Calculated properties

## rubidium copper trichloride (100) surface [I4/mmm], 6.8 Å film
HISS results
ionization potential (IP): 7.24 eV

## sodium lithium chromium oxide (NaLi2CrO4) [I-42m], (100) slab, 10.0 Å film
PET-OMat-S (machine-learned potential) results
surface formation energy: 0.67 J/m^2